Simulation summary

We ran ωB97M-V/SMD//B3LYP-D4 on H$_2$F$_3$⁻-mediated Si–N bond breaking in the Si(NH$_2$)F$_2$-N(SiH$_3$)$_2$ cluster model of silicon nitride in water (1 M etchant, 3 more waters treated explicitly, associative channel) (remark: this method missed its lab check) and found that its electronic energy of the third intermediate relative to the separated reactants (adduct) is -159.3 kJ/mol, its electronic energy of the fourth transition state relative to the separated reactants (2 H transfers) is -133.5 kJ/mol, its electronic energy of the fourth intermediate relative to the separated reactants (adduct) is -181.2 kJ/mol, its electronic energy of the fifth transition state relative to the separated reactants (Si-N breaks) is -143.3 kJ/mol and its electronic energy of the product complex relative to the separated reactants is -227.5 kJ/mol.
We ran HSE06-D3(BJ)//r²SCAN+rVV10 on the reaction SnH2* → Sn* + H2(g) (elimination from an adsorbed fragment; the group's H leaves with one of its own H atoms) bridging the two atoms of one dimer (Si and Si) on otherwise clean silicon (001)-(2×1) surface (2.36 nm² supercell) (remark: not checked against measurements) and found that its reaction energy (to the separated products) is 0.22 eV.
When the product complex of the gas-phase protolysis ScHCl2 + H2 → ScH2Cl + HCl (singlet) is calculated with PBE0-D3(BJ)//ωB97X-D3(BJ) (remark: not checked against measurements), the enthalpy at 298 K relative to the separated reactants is 160.7 kJ/mol.
When cyclo[CCHCHCHCH] adsorbed on Si-terminated NiSi2(111) precovered with 5.2 CH3 per nm² (supercell area of 1.15 nm²) is calculated with RPBE//rev-vdW-DF2 (remark: the same calculation in rev-vdW-DF2 missed its lab check on clean surfaces), the formation energy (against CH4(g) and H2(g)) is 7.83 eV and the change in adsorption energy from the clean surface (positive if weaker) is 0.85 eV.
We ran HSE06 on r²SCAN geometries on a Zn atom (bonded to 4 O; 3.09 Å from the defect) at an O vacancy holding two H (charge 0; as two H on metals; the missing O was bonded to 4 Zn; nearest metals Zn at 1.7 Å, Zn at 2.0 Å, Zn at 2.1 Å, Zn at 2.6 Å and In at 3.1 Å) in amorphous ternary oxide containing indium and zinc in a mole ratio of 1 to 5 (remark: such values missed their lab check; a learned potential made the glass) and found that its quadrupole coupling C_Q of ⁶⁷Zn is 18.4 MHz.
When the recoil ejection of GaF from the surface of GaN (10-10) bearing one F on every topmost Ga atom and one H on every topmost N atom (recoil: 11.17 eV to whole GaF, direction: outward normal, Ga-N bonds to surface: 3, depth of group's Ga below highest atom: 1.60 Å, cell: 0.99 nm², temperature: 0 K, one trajectory) is calculated with r²SCAN molecular dynamics, the force pulling the GaF back (at 155.8 fs) is -0.23 eV/Å.
When the reaction Al(Me-amd)I* → Al(Me-amd)* + I* on Al/Cu-terminated θ-CuAl2(101) (Me-amd: N,N'-dimethylacetamidinate) is calculated with harmonic transition-state theory on RPBE//rev-vdW-DF2, the log10 of the forward rate constant in s⁻¹ (200 °C) is 13.0, the log10 of the forward rate constant in s⁻¹ (300 °C) is 13.1, the log10 of the forward rate constant in s⁻¹ (400 °C) is 13.1 and the log10 of the backward rate constant in s⁻¹ (300 °C, per site at unit coverages) is 12.5.
When an O atom (bonded to 3 Ga; 1.67 Å from the defect) at interstitial H (charge -1; as a hydroxyl; nearest metals Ga at 2.3 Å, Ga at 2.4 Å, Ga at 2.6 Å, Ga at 2.7 Å and Ga at 2.8 Å) in amorphous InGaZnO_x (In/Ga/Zn molar ratio 1/4/1) is calculated with LAK on r²SCAN geometries (remark: such values missed their lab check; a learned potential made the glass; metals trap two of the electrons, and in HSE06 such forms are almost never as stable as charge +1; includes a lasting rearrangement of the glass), the quadrupole coupling C_Q of ¹⁷O is 3.91 MHz.
We ran rev-vdW-DF2 on Ru(10-10) with subsurface interstitial H (weakest-bound of 10 H_ads per cell (14.4 nm⁻²) taken to its lowest-energy H_sub site ≤ 2.15 Å deep, the rest remaining H_ads) and found that its vibrational frequency of H in the fixed host (lowest of three modes) is 830 cm⁻¹, its vibrational frequency of H in the fixed host (middle of three modes) is 913 cm⁻¹ and its vibrational frequency of H in the fixed host (highest of three modes) is 962 cm⁻¹.
When the elementary step HCOOH* → HCO* + OH* on Mo(321) at an F precoverage of 10.8 nm⁻² (supercell area of 1.11 nm²) is calculated with harmonic transition-state theory on optB88-vdW//rev-vdW-DF2 (remark: the same calculation in rev-vdW-DF2 missed its lab check on clean surfaces' barriers; the layer rearranges into a higher form than its reference, and a lower one may exist), the log10 of the backward rate constant in s⁻¹ (300 °C, per site at unit coverages) is 0.7.
We ran r²SCAN + T-matrix and Boltzmann transport on F in an interstitial position (F$_{i}$) in zinc-blende GeSi [F-43m] (modeled as ordered, q = +1 defects at 1E20/cm³, no phonon scattering by electrons or holes) (remark: this method missed its lab check on dopants that give free carriers; the real, disordered material conducts heat much less well; rough, as an atom is too loosely held to be harmonic; its structure depends on the supercell's size) and found that its mean phonon-defect scattering rate (0.5 THz) is 1.9 ns⁻¹, its mean phonon-defect scattering rate (1 THz) is 0.40 ns⁻¹, its mean phonon-defect scattering rate (1.5 THz) is 40 ns⁻¹, its mean phonon-defect scattering rate (2 THz) is 5.0 ns⁻¹, its mean phonon-defect scattering rate (3 THz) is 43 ns⁻¹ and its mean phonon-defect scattering rate (4 THz) is 61 ns⁻¹.
We ran HSE06-D3(BJ)//r²SCAN+rVV10 on the etch step (*N)2SiF2 + HF(g) → (*N)SiF3 + *NH (HF breaking the Si-N back bond, with a neighbouring group of the surface as the proton's relay; once the site has reacted with 1 HF) on non-crystalline Si$_3$N$_4$ with surface concentrations [NH$_2$] = 4.3 nm⁻² and [NH] = 4.3 nm⁻² (reacting Si: initial d(Si-F) = 1.59, 1.61 Å, d(Si-N) = 1.73, 1.75 Å, 1.73 Å bond broken, 1.16 nm² supercell) (remark: not checked against measurements; a proton is already shared or passed in the adsorbed state; one patch of a glass that a learned potential made; one site of one small amorphous model; the surface is metastable, as it has a lower form) and found that its adsorption energy before reaction (negative if bound) is -0.66 eV.